{"compound": "methyl-functionalized amorphous SiO2 (model of SiOCH) with 2.8 Si-CH3/nm² and 1.4 OH/nm²", "system": "reaction [C2H2O2]H* + RuO4 → [C2H2O2]ORuO2(OH)* at a full inhibitor layer of acetic acid (bound by AcOH + OH* → C2H3O2* + H2O; 0.7 per nm²), A = 1.45 nm², P = 10 Pa", "method": "transition-state theory on HSE06-D3(BJ)//r2SCAN+rVV10", "remark": "not checked against measurements; its electronic state is in doubt; one patch of a glass that a learned potential made; the product can fall back, so it assumes a further step that takes 1 s; the slab may have a lower form; with estimated vibrations", "log10 of net reaction events per site per second at 150 °C, disregarding competing reactions": -8.7, "log10 of net reaction events per site per second at 250 °C, disregarding competing reactions": -7.0, "log10 of net reaction events per site per second at 350 °C, disregarding competing reactions": -5.9}
{"compound": "amorphous Si3N4 with 4.3 NH2 and 4.3 NH per nm², carrying the product of Ru(dmbd)(CO)3 → Ru(dmbd)(CO)2* + CO", "system": "reaction Ru(dmbd)(CO)2* + H2 → Ru(dmbd)(CO)2(H2) (which leaves the surface), A = 1.16 nm², P = 10 Pa", "method": "transition-state theory on rev-vdW-DF2//r2SCAN+rVV10", "remark": "not checked against measurements; its edge-sharing tetrahedra may be unusually reactive; one patch of a glass that a learned potential made; the slab has a lower form", "log10 of net reaction events per site per second at 150 °C, disregarding competing reactions": -7.4, "log10 of net reaction events per site per second at 250 °C, disregarding competing reactions": -5.0, "log10 of net reaction events per site per second at 350 °C, disregarding competing reactions": -3.4, "log10 of net reaction events per site per second at 450 °C, disregarding competing reactions": -2.2}